DFT results

LDA predicts that the (101) surface of Nb5Te4 (I4/m) (13.7 Å film) (remark: doubtful: it includes the strain energy of another functional's geometry) has a surface energy γ of 1.3 J/m^2. HSE06 gives the (001) surface of ScCrO3 (Pnma) (7.5 Å film) (remark: not the ground state) a surface energy γ of 1.8 J/m^2. PET-OMAD-S (machine-learned potential) gives the barium zinc oxysulfide(1 0 0) surface (Pca2_1, #29) (12.5 Å thick) a surface energy γ of 0.4 J/m^2. HSE06 gives the Mg1 Pb1 Se2(11-20) surface (R3m, #160) (8.0 Å thick) a surface energy γ of 0.3 J/m^2. r2SCAN gives the Mn4 Nb1 P2(0 0 1) surface (P4_2/mnm, #136) (3.6 Å thick) a surface energy γ of 2.7 J/m^2. PBEsol gives the (11-20) surface of PdNi6 (R-3m) (5.0 Å film) a surface energy γ of 2.4 J/m^2. PET-OMAD-S (machine-learned potential) predicts that the (11-20) surface of Sr2LaRh (R3m) (4.1 Å film) (remark: doubtful: the cells may differ in a second way, such as a distortion that only some of them made, so their differences needn't come from the stated change) has a surface energy γ of 0.3 J/m^2. EAM (force field) gives the Co2 Cu3 Pt2(0 0 1) surface (C2/m, #12) (11.9 Å thick) a surface energy γ of 2.2 J/m^2.